Computed values

compound & space group & system & method & remark & formation energy [eV] \\
\hline
Ga6Al2N5As3 & P1 & neutral Ga-on-Al antisite (next to 4 N), 32-atom cell, from the pure elements & r2SCAN meta-GGA & - & 1.51 \\
ordered InP$_{0.875}$Sb$_{0.125}$ & R3m & neutral Sb on the P site (SbP) (site 6 of 7), 48-atom cell, chemical potentials of the pure elements & DFT-LDA & doubtful: it includes the strain energy of another functional's geometry & 0.19 \\
Hf3Co2Zn3 & P31m & neutral Co vacancy, 24-atom cell, from the pure elements & HSE06 hybrid DFT & doubtful: it includes the strain energy of another functional's geometry & 0.23 \\
TaSn$_{2}$TiSe$_{8}$ & C2/m & neutral Sn interstitial ($\mathrm{Sn_{i}}$), 24-atom cell, chemical potentials of the pure elements & r²SCAN+SOC & doubtful: it includes the strain energy of another functional's geometry & 1.19 \\
Pt$_{2}$Mo$_{5}$Nb & P$\bar{4}$m2 & neutral Mo monovacancy (VMo) (site 1 of 2), 32-atom cell, chemical potentials of the pure elements & r²SCAN+SOC & doubtful: it includes the strain energy of another functional's geometry & 1.69 \\
Ag$_{4}$Sc$_{3}$Ge$_{2}$ & P31m & neutral Ag monovacancy (VAg) (12-fold site), 27-atom cell, chemical potentials of the pure elements & r²SCAN+SOC & doubtful: it includes the strain energy of another functional's geometry & 0.38 \\
Mg6CdZnO8 & Cmmm & neutral O vacancy (next to 5 Mg and 1 Zn), 32-atom cell, from the pure elements & DFT-LDA & - & 6.44 \\
ZnBaS$_{2}$O$_{8}$ & P$\bar{3}$ & neutral O monovacancy (VO) (4-fold site), 36-atom cell, chemical potentials of the pure elements & r²SCAN+D3(BJ)-ATM & - & 3.22 \\
Ga$_{4}$Cu$_{3}$IrSr$_{2}$ & P$\bar{4}$m2 & neutral Xe in an interstitial position ($\mathrm{Xe_{i}}$), 30-atom cell, chemical potentials of the pure elements & N12 & doubtful: it includes the strain energy of another functional's geometry & 5.34 \\
AuScBaS$_{3}$ & Cmcm & neutral Au on the S site (AuS) (3-fold site), 36-atom cell, chemical potentials of the pure elements & HSE06 hybrid DFT & doubtful: it includes the strain energy of another functional's geometry & 3.34 \\
Sn$_{3}$Al$_{2}$Zn$_{3}$N$_{8}$ & P$\bar{4}$ & neutral Sn monovacancy (VSn) (site 2 of 2), 32-atom cell, chemical potentials of the pure elements & r²SCAN+D3(BJ) & - & 6.88 \\
Sn$_{3}$In$_{3}$Ni$_{5}$Rh & Pmm2 & neutral Sn monovacancy (VSn) (next to 3 In, 4 Ni and 2 Rh), 24-atom cell, chemical potentials of the pure elements & SOGGA & doubtful: it includes the strain energy of another functional's geometry & 2.61 \\
Sn3GeSi2 & Cm & neutral Sn-on-Ge antisite (next to 1 Si and 3 Sn), 36-atom cell, from the pure elements & DFT (PBEsol) & - & 0.18 \\
ordered GaAs$_{0.125}$Sb$_{0.875}$ & Amm2 & neutral Ga interstitial ($\mathrm{Ga_{i}}$), 32-atom cell, chemical potentials of the pure elements & PET-OMat-S (machine-learned potential) & - & 1.27 \\
GaZnAu$_{6}$ & C2/m & neutral Au monovacancy (VAu) (next to 8 Au, 2 Ga and 2 Zn), 32-atom cell, chemical potentials of the pure elements & PET-OMat-S (machine-learned potential) & - & 0.27 \\
ordered In$_{0.5}$Al$_{0.5}$P$_{0.5}$Sb$_{0.5}$ & Pmm2 & neutral P on the In site (PIn) (site 2 of 3), 24-atom cell, chemical potentials of the pure elements & HSE06 hybrid DFT & doubtful: it includes the strain energy of another functional's geometry & 2.35 \\